## rhombohedral ordered Sc$_{0.5}$In$_{0.5}$N (No. 166)
PET-OMat-S (machine-learned potential) results
Voigt–Reuss–Hill shear modulus: 94.39 GPa
E$_{VRH}$: 240.3 GPa
single-crystal elastic constant C11: 342.0 GPa
single-crystal elastic constant C12: 107.1 GPa
single-crystal elastic constant C13: 92.46 GPa
single-crystal elastic constant C33: 320.2 GPa

## monoclinic ordered W$_{0.375}$Mo$_{0.625}$N (No. 8)
r2SCAN+rVV10 results
cell volume per atom: 10.1 Å^3/atom

## trigonal ordered In$_{0.25}$Ga$_{0.75}$Se$_{0.625}$S$_{0.375}$ (No. 156)
HSE06@PBE results
computed direct band gap: 1.439 eV

## hexagonal Nd$_8$CoGa$_3$ (No. 186)
GGA-PBE results
cell volume per atom: 27.9 Å^3/atom

## tetragonal MnFeSe$_2$ (No. 115)
LDA results
average DOS within approximately ±0.2 eV of the Fermi level: 0.989 states/eV per atom
⟨v$_F$⟩: 2.172 10⁵ m/s
DOS spin polarization near E$_F$: -2.16 %
largest atomic spin magnetic moment: 1.596 μB

## orthorhombic YScAlN$_3$ (No. 44), at 12 GPa
GGA-PBEsol results
hole effective mass m$_h$* harmonically averaged over directions: 0.423 m₀

## rhombohedral ThB$_2$C (No. 166)
GGA-PBEsol results
K$_0$: 192 GPa

## rhombohedral ordered Sc$_{0.5}$In$_{0.25}$Al$_{0.25}$N (No. 160), R3m-type order, 30% pairs of dissimilar atoms
GGA-PBEsol results
hole effective mass m$_h$* harmonically averaged over directions: 0.623 m₀
energy relative to the R$\bar{3}$m ordering with 40% unlike pairs: -6.920 meV atom⁻¹

## rhombohedral Al$_4$NP$_2$As (No. 160)
GGA-PBE results
calculated density: 2.862 g/cm3
⟨d$_{NN}$⟩: 2.222 angstrom
length of lattice vector a: 3.749 angstrom
unit cell dimension c: 37.00 angstrom
average Al-site bond length (first coordination sphere): 2.299 angstrom

## cubic PbTiO$_3$ (lead titanate) (No. 221), in the PbHfO$_3$ lattice
GGA-PBE results
min. optical phonon freq. at Γ (imag. as negative): -349.8 cm^-1
⟨ε$_∞$⟩: 9.012
polarization-averaged long-wavelength refractive index: 3.002
double refraction (n$_e$ − n$_o$): 0.000
measured: unstrained PbTiO3 (P4mm): electronic permittivity 7 (300 K), refractive index 2.668 (ceramic, at 633 nm)

## tetragonal W$_6$RuPt (No. 123)
r²SCAN results
average DOS within approximately ±0.2 eV of the Fermi level: 0.848 states/eV per atom

## monoclinic Mg$_2$Cd$_2$CaZnSe$_6$ (No. 8)
GGA-PBEsol results
remark: without LO-TO splitting
maximum zone-center phonon frequency (no LO-TO splitting): 296 cm^-1

## BaMgF2I2 (Cm)
r²SCAN results
average I-site bond length (first coordination sphere): 2.878 angstrom

## full-Heusler FeCo$_2$Si
WC results
net magnetization: 1.30 Bohr magnetons per atom
measured: saturation moment per atom 1.49 μB (bulk)

## AuAg2Sn (Ama2)
GGA-PBE results
remark: doubtful: it includes the strain energy of another functional's geometry
E$_{form}$: -0.03 eV per atom

## trigonal Sc$_2$Ge$_2$Te$_5$ (No. 164)
rev-vdW-DF2 results
E$_{form}$: -0.70 eV per atom